Simulation summary

r2SCAN on HSE06 geometries run on wurtzite aluminium nitride (#186), Ti–Sc complex (Ti_Al–Sc_Al), charge -1, spin 1, about Cs symmetry, nucleus: N with 2 Al at 1.81 Å, 1 Ti at 2.03 Å and 1 Sc at 2.05 Å, 2.03 Å from the atom with the most spin finished: ¹⁴N NQCC = 0.70 MHz, atomic spin population (Voronoi partitioning) = 0.054 electrons